Calculated properties

Formula	Symmetry	System	Functional	Mean outward shift of the defect site's first shell of neighbours [Å]	Largest shift of a host atom [Å]
WMoRh<sub>2</sub>Co<sub>4</sub>	Amm2	neutral tungsten vacancy, 32-atom supercell	r²SCAN	-0.027	0.066
Sc<sub>4</sub>Rh<sub>5</sub>In	P4/mmm	neutral scandium antisite on the rhodium site (next to 8 Sc), 40-atom supercell	r²SCAN	0.097	0.098
TaWSSe<sub>3</sub>	P3m1	neutral tantalum vacancy (next to 6 Se), 36-atom supercell	r2SCAN+rVV10	-0.056	0.069
Sr2Au3Zn4Sn	P-4m2	neutral Au vacancy (4-fold site), 30-atom cell	r²SCAN	0.035	0.159
Hf<sub>3</sub>TiC<sub>4</sub>	Pmmm	neutral titanium antisite on the hafnium site (site 2 of 2), 32-atom supercell	r²SCAN	-0.036	0.040
AuAg12Sn3	Amm2	neutral Au-on-Ag antisite (site 1 of 7), 32-atom cell	r²SCAN	0.001	0.034
NaGaBr<sub>4</sub>	Pnma	neutral sodium vacancy, 24-atom supercell	r²SCAN	0.008	0.115
K<sub>2</sub>BaMnV<sub>2</sub>O<sub>8</sub>	P-3m1	neutral manganese antisite on the vanadium site, 28-atom supercell	HSE	-0.013	0.035